Computed values

VOF3 (space group I41/a), temperature: 300; Boltzmann equation in r²SCAN; average κ_L (r2SCAN, 300 K): 0.95 W/m·K; smallest eigenvalue of the κ_L tensor at 300 K (r2SCAN-BTE): 0.61 W/m·K; lattice thermal conductivity anisotropy ratio κ_max/κ_min at 300 K (BTE, r2SCAN): 1.82; average frequency-normalised phonon linewidth at 300 K (Boltzmann transport, r2SCAN): 4.30 %; off-diagonal fraction κ_OD/κ_L at 300 K (BTE, r2SCAN): 44.00 %
Na1 O32 Sc1 Ti15 (space group Pm); B3LYP; calculated E_gap: 4.57 eV
In5 Li5 Ni3 O15 Zn2 (space group Cmcm); r2SCAN; E_form: -1.73 eV/atom
Sc3 Te5 Tl1 (space group C2/m), temperature: 300; Boltzmann equation in r²SCAN; average frequency-normalised phonon linewidth at 300 K (Boltzmann transport, r2SCAN): 6.48 %; off-diagonal fraction κ_OD/κ_L at 300 K (BTE, r2SCAN): 39.90 %
KNaAl2Sb8 (space group Pm); HSE06; calculated minimum vertical gap between the valence and conduction bands: 0.48 eV
Ca1 Na3 Si8 (space group P-3m1); r2SCAN; bulk elastic modulus: 50 GPa
Be15 Cr1 O16 (space group P-4m2); r²SCAN+U; crystallographic density D_x: 3.24 g/cm3; energy above the lowest-energy combination of other phases: 22 meV/atom
As4 Fe2 Ir1 Ni1 Ta1 Ti3 (space group Cm); r2SCAN; net spin moment: 0.00 μB/atom
Mg2Be4CO4 (space group I4/mmm), temperature: 300; HSE06; direction-averaged LTC in the isotopically pure limit at 300 K (phonon BTE at the HSE06 level): 28.97 W/m·K; four-phonon scattering rate normalized to the total rate for heat-carrying phonons at 300 K (BTE at the HSE06 level): 7.1 %; mean free path above which phonons carry half of the heat at 300 K (Boltzmann transport, HSE06): 37.3 nm
Ba3 Ga1 N3 (space group P6_3/m), temperature: 300; r2SCAN; c-axis lattice thermal conductivity at 300 K from the Boltzmann transport equation with r2SCAN: 3.29 W/m·K
Cu1 Mn2 Re7 (space group P-6m2); r2SCAN; E_form: 0.04 eV/atom
CuAuSe3S (space group P21/m); Boltzmann equation in the hybrid HSE06; κ_C/(κ_P + κ_C) at 300 K (phonon BTE, HSE06): 3.05 %; ratio of largest to smallest principal lattice thermal conductivity at 300 K from the phonon Boltzmann equation at the HSE06 level: 3.47; phonon thermal conductivity κ_ph in the direction where it is lowest, from the Boltzmann equation with HSE06 at 300 K: 1.41 W/m·K; mode-averaged relative phonon linewidth ⟨Γ/ω⟩ (HSE06 + BTE, 300 K): 2.23 %; average lattice thermal conductivity at 300 K (HSE06): 3.5 W/m·K